DFT results

Calculations on LiZrIrSi (F4̄3m) with vdW-DF-cx yield a direction-averaged hole mass mh (harmonic mean) of 0.670 mₑ.
With DFT (PBEsol), we obtain for Ba₂AlVO₆ (Fm3̄m) (remark: doubtful) a direction-averaged hole mass mh (harmonic mean) of 1.287 mₑ.
With mBEEF, we obtain for SrCa₂TeSe₂ (Cm) a direction-averaged hole mass mh (harmonic mean) of 0.476 mₑ.
With r2SCAN+rVV10, we obtain for Cu2CdSiS4 (Pc) a direction-averaged hole mass mh (harmonic mean) of 0.708 mₑ.
Calculations on Rb2LiAlH6 (P-3m1) with WC yield a direction-averaged hole mass mh (harmonic mean) of 0.965 mₑ.
With DFT (r2SCAN), we obtain for BaTa₂F₆ (P3̄1m) (remark: doubtful) a direction-averaged hole mass mh (harmonic mean) of 0.227 mₑ.
Calculations on Cs2RbK3At6 (Cm) with DFT (r2SCAN) yield a direction-averaged hole mass mh (harmonic mean) of 1.025 mₑ and a mixing enthalpy with respect to P3̄m1 CsK₂At₃ and P3̄m1 CsRb₂At₃ of 0.986 meV atom⁻¹.
Calculations on Sr₃PBr₃ (Pm3̄m) with r2SCAN+D3(BJ)-ATM yield a direction-averaged hole mass mh (harmonic mean) of 0.447 mₑ.
Calculations on PbSn4Te5 (R-3m) with DFT (r2SCAN) (remark: doubtful) yield a direction-averaged hole mass mh (harmonic mean) of 0.044 mₑ.
Calculations on NaAgAl₂S₄ (I4̄) with DFT (r2SCAN) yield a direction-averaged hole mass mh (harmonic mean) of 1.881 mₑ.
With DFT (LDA), we obtain for MgCd₂ZnSe₄ (R3m) a direction-averaged hole mass mh (harmonic mean) of 0.234 mₑ.
With AM05, we obtain for Pb₅S₄Se (C2/m) (remark: doubtful: the gap is so narrow that the bands may be inverted) a direction-averaged hole mass mh (harmonic mean) of 0.106 mₑ.
Calculations on Fr₂Na₃I₂Cl₃ (Cm) with DFT (r2SCAN) (remark: doubtful) yield a direction-averaged hole mass mh (harmonic mean) of 1.683 mₑ.
Calculations on strontium orthosilicate (P2₁/m) with DFT (PBEsol) (remark: doubtful) yield a direction-averaged hole mass mh (harmonic mean) of 3.101 mₑ.
With MS-B86bl, we obtain for SrAgAsO4 (Cmcm) a direction-averaged hole mass mh (harmonic mean) of 1.536 mₑ.
Calculations on BeHgZn₂S₄ (R3m) with mBEEF yield a direction-averaged hole mass mh (harmonic mean) of 0.600 mₑ.